Computed values

R8 germanium | Tersoff (force field) | energy relative to the lonsdaleite structure: 387.1 meV/atom